At the DFT (PBEsol) level, Ba3P2O2Se6 (space group P-3m1) (remark: doubtful) shows an orientationally averaged effective hole mass (harmonic average) of 0.561 m0.
According to EV93, GaIn3TeSeS2 (space group Pm) has an orientationally averaged effective hole mass (harmonic average) of 0.960 m0.
At the DFT (PBEsol) level, LuLaSe3 (space group Pnma) shows an orientationally averaged effective hole mass (harmonic average) of 0.359 m0, a VRH shear modulus G of 27.64 GPa, an E_Hill of 72.00 GPa, a VRH Poisson's ratio of 0.302 and a longitudinal acoustic velocity (polycrystalline average) of 3.752 km/s.
At the DFT (r2SCAN) level, Ag2PbSe2 (space group I4/mmm) (remark: doubtful) shows an orientationally averaged effective hole mass (harmonic average) of 0.155 m0.
According to DFT (LDA), AuKSeS (space group Pmc2_1) has an orientationally averaged effective hole mass (harmonic average) of 1.813 m0.
At the hybrid DFT (HSE06) level, Be4Na4AsP3 (space group Imm2) shows an orientationally averaged effective hole mass (harmonic average) of 0.386 m0, a VRH shear modulus G of 40.22 GPa, an E_Hill of 96.20 GPa, a maximum zone-centre vibrational frequency of the computational cell of 677.7 cm-1, an energy of mixing ΔE_mix (reference states: NaBeP and NaBeAs, both in space group P63/mmc) of 3.560 meV/atom and a VRH Poisson's ratio of 0.196.
According to DFT (r2SCAN), GaB2As2Sb (space group P3m1) has an orientationally averaged effective hole mass (harmonic average) of 0.177 m0.
According to DFT (r2SCAN), Al3As2Sb (space group Pmn21) has an orientationally averaged effective hole mass (harmonic average) of 0.311 m0.